DFT results

* intermetallic MnFe5Co6 (Immm), neutral Va_Fe defect (site 2 of 3), 24-atom supercell: r2SCAN meta-GGA average displacement of first-nearest-neighbor atoms away from the defect site -0.022 Å, largest host-atom relaxation distance 0.029 Å
* intermetallic Ti5Fe4Ga(101) (P4/mmm), film thickness 11.5 Å: r2SCAN meta-GGA work function Φ 3.80 eV
* nickel aluminum silicide (Ni12AlSi3) (P4/mmm): HSE06 hybrid DFT near-Fermi-level density of states (DOS, window half-width ≈ 0.4 eV) 0.537 states/eV per atom
* iridium zinc silicide (Ir4Zn3Si) (I4/mmm), neutral Ir_Zn defect (14-fold site), 32-atom supercell: optPBE-vdW near-Fermi-level density of states (DOS, window half-width ≈ 0.4 eV) 0.350 states/eV per atom